At the PBEsol on r²SCAN geometries level, the model's only W atom bonded to seven W, one Hf and one O in the electrode in a stack of orthorhombic Hf0.5Zr0.5O2 sandwiched between W(001) electrodes (remark: atoms' shifts narrowly missed their lab check; one small model of the interface) shows a W 4f XPS chemical shift in the initial-state picture, measured from the mean line position inside the electrode of 0.27 eV. According to PBEsol on r²SCAN geometries, the model's only W atom bonded to eight W and three O in the electrode in a stack of W(110)/a-SiO2/W(110) stack with 1.8 extra O atoms per nm² (remark: atoms' shifts narrowly missed their lab check; one small model of the interface; the stack has a lower, rebuilt form) has a W 4f XPS chemical shift in the initial-state picture, measured from the mean line position inside the electrode of 0.74 eV. At the PBEsol on r²SCAN geometries level, the model's only W atom bonded to ten W in the electrode in a stack of monoclinic HfO2(010) between W(110) electrodes (remark: atoms' shifts narrowly missed their lab check; one small model of the interface) shows a W 4f XPS chemical shift in the initial-state picture, measured from the mean line position inside the electrode of -0.11 eV.